First-principles data

crystal, space group, functional, calculated band gap [eV], observed
Tl₂AcAuTe₃, R3m, r2SCAN+rVV10, 0.00, -
NaAlWO5, Cc, HSE, 4.74, -
CsYZnSe₃, Cmcm, HSE, 3.11, "optical gap 2.29 eV (orthorhombic, (001) face)"
SnSbTe, P3̄m1, r²SCAN, 0.00, -
Pb2PoSe, R-3m, r2SCAN+rVV10, 0.53, -
Ge₂(BO₃)Br, P321, HSE, 3.86, -
NaLi₂PH₂, Pmc2₁, G0W0 with spin-orbit coupling, 3.69, -
Hg₂SO₄, Pmma, HSE, 2.73, -
BaCuSi₂O₆, Pmmm, r²SCAN, 0.00, -
antifluorite Li₂S, Fm3̄m, r²SCAN, 3.88, -
ZnSiO₃, R3̄c, HSE, 5.84, -
Li₅La₂Y, P4/mmm, r²SCAN, 0.00, -
Sn3Sb5, R-3m, r²SCAN, 0.00, -
Ba2CaPbF8, I4/mmm, HSE, 6.17, -
Na₃As, P6₃/mmc, HSE, 0.78, -
NaLi2Sb, Fm-3m, G0W0 with spin-orbit coupling, 1.61, -